First-principles data

Within DD-RSH-CAM, a W substitutional on Ta (W_Ta) in B-Ta₂O₅ [C2/c] is found to have a dNN(W–O) at q = -2 of 1.97 Å, a displacement of W from the lattice site in charge state -2 of 0.13 Å, a dNN(W–O) at q = -3 of 1.98 Å and a displacement of W from the lattice site in charge state -3 of 0.28 Å. Within r2SCAN+rVV10, the etch step (*Si)3SiBr + HBr(g) → (*Si)2SiBr2 + *SiH (HBr breaking the Si-Si back bond) on Si(111):Br with one Br per top Si (1.15 nm² cell) (remark: this method missed its lab check on barriers; a lower path may exist) is found to have a ΔE‡ relative to the adsorbed state of 4.02 eV, a ΔETS (relative to the separated reactants) of 3.83 eV, a reverse barrier of 1.41 eV and a highest overall barrier between any state and a later state on the energy profile of 4.02 eV. The B step edge (close-packed, triangular microfacet) on the (111) face of NiSi₂ (fluorite structure, unreconstructed, terrace ending in a whole Si-Ni-Si layer, one layer high, from the vicinal (331) surface with terraces 7.7 Å wide, second lowest-energy edge termination in PBEsol at midway chemical potentials, whose least coordinated atom is Ni with 4 neighbours, with 1 fewer Si atom per period than the crystal and its terraces would have) was studied in RPBE on rescaled PBEsol geometries (remark: such dipoles came out smaller than the few measured ones), where its step dipole moment per repeat unit (positive when it reduces the work function) equals -0.032 D. Within transition-state theory with Eckart tunneling on ωB97M-V//ωB97X-D3(BJ), the exchange reaction Al(CH₃)₂Cl(g) + Si₂H₆(g) → AlH(CH₃)₂(g) + SiH₃SiH₂Cl(g) (remark: not checked against measurements) is found to have a base-10 logarithm of the high-pressure-limit probability of reaction per collision at 100 °C of -16.6, a base-10 logarithm of the high-pressure-limit probability of reaction per collision at 200 °C of -14.2, a base-10 logarithm of the high-pressure-limit probability of reaction per collision at 300 °C of -12.6 and a base-10 logarithm of the high-pressure-limit probability of reaction per collision at 400 °C of -11.5. the reaction ReI₃(g) → ReI₂(g) + I(g) was studied in PBE0-D3(BJ)//ωB97X-D3(BJ) (remark: not checked against measurements), where its energy required to break the bond at T = 0 K equals 2.22 eV. substitutional defect Al_Mo in an unsupported 2H-MoTe₂ sheet one monolayer thick was studied in hybrid DFT (HSE06) (remark: the spin is unsure; such sites, shapes and spins missed their lab check), where its spin magnetic moment per supercell, charge state +1 equals 4 μB and its spin magnetic moment per supercell, charge state 0 equals 3 μB. A substitutional Au atom (Au_Ge) in Ge (net spin 0 μB at charge +1 and 1 μB at charge 0) was studied in hybrid DFT (HSE06) (remark: the spin is unsure), where its trap level Et − Ev (+/0) equals 0.08 eV and its trap depth Ec − Et (+/0) equals 0.71 eV. When Ge (Fd-3m) is measured, the defect level above the valence band is 0.04 eV (for Au, donor) and the defect level below the conduction band is 0.62 eV (for Au, 300 K, donor). Within DFT (PBEsol), the band of the antisymmetric N-H stretch of weakly hydrogen-bonded NH2 bonded to Si (7 modes per cell) at the reacting site before the step N-H* + MoCl5 → N-MoCl4* + HCl on β-Si₃N₄(0001) with NH₂ and NH coverages of 6.0 and 6.0 nm⁻² (1.5 nm² cell) (remark: not checked against measurements; rough, from few k-points) is found to have an infrared band strength per cell, summed over the two in-plane axes of 250 km/mol. Within DFT (PBEsol), Zn on C's site in 4H-SiC [P63mc] (4H polytype, hexagonal (h) C site, charge -1, 1 unpaired electron) (remark: rough, as its electronic state depends on the k-points; sensitive to a small gap between the defect's levels) is found to have an on-site force constant of Zn along the softest direction of 16.3 eV/Å², an intermediate principal value of the onsite force-constant tensor Φii of the zinc atom of 21.0 eV/Å² and a maximum principal value of the onsite force-constant tensor Φii of the zinc atom of 21.2 eV/Å². Within r2SCAN+rVV10, the reaction La* + 3 F* + 3 HCOOH(g) → La vacancy + La(HCOO)3(g) + 3 HF(g) at a top La atom (originally bonded to 9 F) on LaF₃ (0001) surface (1.33 nm² cell) (remark: this method missed its lab check on which materials etch) is found to have an overall reaction energy, normalized per atom removed of 6.10 eV. the reaction [Pb(NH₃)(H₂O)₅]²⁺ + NH₃ ⇌ [Pb(NH₃)₂(H₂O)₂]²⁺ + 3 H₂O in aqueous solution was studied in LC-ωPBE-D3(BJ)/SMD//B3LYP-D4 with no outer waters (remark: the same calculation in ωB97M-V/SMD missed its lab check; the method's mean absolute error on like measurements is 8.8 log units), where its log K for binding at 25 °C equals 6.8. Within r2SCAN+rVV10, tetragonal (P42/nmc) ZrO₂:Ca with Ca at a cation-site fraction of 3.12% and compensating V_O at an O-site fraction of 1.56% (clamped to the polar phase's (001) plane at 0% biaxial strain, in its own lowest orientation, one quasi-random Zr31CaO63 cell) is found to have an average Bader charge of Ca of 1.58 e, an average Bader charge of Zr of 2.69 e and an average Bader charge of O of -1.35 e.